Calculated properties

| compound | symmetry | theory | remark | energy of formation [eV per atom] |
|---|---|---|---|---|
| tetragonal Hf$_2$NbInC | P4/mmm | SG4 | - | -0.45 |
| monoclinic KNaYScTe$_4$ | P2/m | PBEsol+D3(BJ)-ATM | - | -1.27 |
| tetragonal AgScSiSe$_4$ | I$\bar{4}$ | MS1 | - | -0.75 |
| orthorhombic Ba$_2$PtAu | Amm2 | DFT-r2SCAN | - | -0.83 |
| trigonal Pt$_2$CuAl$_3$ | P$\bar{3}$m1 | DFT (LDA) | - | -0.76 |
| tetragonal Zr$_2$InZn | P4/mmm | DFT-r2SCAN | - | -0.35 |
| rhombohedral Cd$_2$HgBe$_2$Te$_5$ | R3m | DFT-r2SCAN | - | -0.36 |
| monoclinic In$_2$Ga$_3$P$_4$Sb | Cm | PBEsol+D3(BJ) | doubtful: it includes the strain energy of another functional's geometry | -0.19 |
| HgInAsSe | R3m | DFT-HSE06 | doubtful: it includes the strain energy of another functional's geometry | -0.36 |
| GePbCSn | P-4m2 | r2SCAN+rVV10 | - | 0.76 |
| triclinic Sn$_2$TaSb$_3$O$_{12}$ | P1 | vdW-DF-cx | doubtful: it includes the strain energy of another functional's geometry | -1.69 |
| monoclinic Hf$_3$S$_2$Se$_3$Te | Cm | r2SCAN+D3(BJ) | - | -1.36 |
| trigonal In$_4$NP$_2$Sb | P3m1 | DFT-HSE06 | - | 0.02 |
| orthorhombic InGa$_2$AlSb$_4$ | Amm2 | DFT-r2SCAN | - | -0.23 |
| tetragonal Au$_4$Sn | I4/m | vdW-DF-cx | doubtful: it includes the strain energy of another functional's geometry | -0.06 |
| tetragonal MnCo$_2$FeN | P4/mmm | DFT-PBEsol | - | -0.09 |
| rhombohedral In$_5$P$_2$As$_3$ | R3m | r2SCAN+rVV10 | - | -0.35 |
| monoclinic InGa$_2$As$_2$Sb | Cm | DFT-PBEsol | - | -0.15 |
| In2GaAsSb2 | P-4m2 | DFT (LDA) | doubtful: it includes the strain energy of another functional's geometry | -0.13 |
| orthorhombic Ca$_2$Au$_3$Ga | Pmm2 | DFT-HSE06 | - | -0.67 |
| orthorhombic CoCuSn$_8$ | C222 | optPBE-vdW | - | 0.01 |
| ZnZr2Sn | I4/mmm | r2SCAN+SOC | - | -0.44 |
| LiZrIrNi | F-43m | RPA@r2SCAN | - | -0.41 |
| orthorhombic BaScAgS$_2$Se | Cmcm | r2SCAN+D3(BJ)-ATM+SOC | - | -1.76 |
| Ca2AgAuP2 | C2/m | DFT-r2SCAN | - | -0.93 |
| Mg2BN2I | C2/c | MACE-MPA-0 (machine-learned potential) | - | -1.01 |
| CuCNTe | P63mc | PBEsol+D3 | - | 0.56 |
| trigonal AgCuCl$_6$ | P312 | DFT (LDA) | - | -0.46 |
| tetragonal Zr$_2$PdNi$_3$In$_2$ | P$\bar{4}$m2 | DFT-r2SCAN | - | -0.50 |
| HfTa2VC3 | R3m | DFT-HSE06 | - | -0.69 |
| rhombohedral ScInS$_2$ | R$\bar{3}$m | DFT-r2SCAN | - | -1.51 |
| tetragonal Ca$_3$Sc$_2$Os | P4/mmm | vdW-DF3-opt1 | - | -0.11 |